Computed values

[HSE12s] Ca2Pt6Pd2P (Cm), Ag-for-Pt substitution (8-fold site), 1 of 18 replaced: average DOS within approximately ±0.4 eV of the Fermi level = 0.350 states/eV per atom
[r2SCAN+rVV10] 211 MAX phase Ta2AlC: average DOS within approximately ±0.4 eV of the Fermi level = 0.297 states/eV per atom
[MS0] GeSbTe3, two-dimensional crystal: average DOS within approximately ±0.4 eV of the Fermi level = 0.501 states/eV per atom
[vdW-DF-C09] Co5NiAl6 (P2/m): average DOS within approximately ±0.4 eV of the Fermi level = 0.545 states/eV per atom